{"formula": "bismuthyl nitrate", "sg": "Pcca, no. 54", "xc": "r²SCAN+rVV10", "magnitude of CQ(N) [MHz]": 0.631, "highest ν_NQR(N) [MHz]": 0.554}
{"formula": "BaLa2Ni", "sg": "R3m, no. 160", "xc": "r²SCAN", "magnetic moment at the Ba site [μ_B]": -0.04}
{"formula": "LaRh3Cu2", "sg": "P6/mmm, no. 191", "xc": "r²SCAN", "bulk modulus K [GPa]": 155}
{"formula": "RbAu(SeO4)2", "sg": "P-1", "xc": "r²SCAN shifted to the HSE06 gap", "direct-transition absorption onset at α = 1 × 10⁴ cm⁻¹ [eV]": 4.13, "theoretical energy difference ΔE (absorption onset minus band gap) [eV]": 0.50, "direct-transition absorption onset at α = 10 × 10⁴ cm⁻¹ [eV]": 4.21, "absorption coefficient at 589 nm from direct transitions [per μm]": 0.00, "ideal solar cell efficiency η (thickness L = 0.5 μm, direct absorption) [%]": 0.1}